Simulation summary

Q: What does HSE06 (partly with r2SCAN force constants) + T-matrix and Boltzmann transport give for a hafnium-for-silicon substitution (Hf_Si) in β-SiC (1 × 10²⁰ neutral defects per cubic centimeter) (remark: the same calculation in r2SCAN missed its lab check; from a small supercell, whose images affect the defect strongly)?
A: The κ_lat at 300 K with the defects modeled as pure mass disorder is 183 W/m-K and the phonon thermal conductivity at 300 K with defect-induced force-constant changes but no mass difference is 302 W/m-K.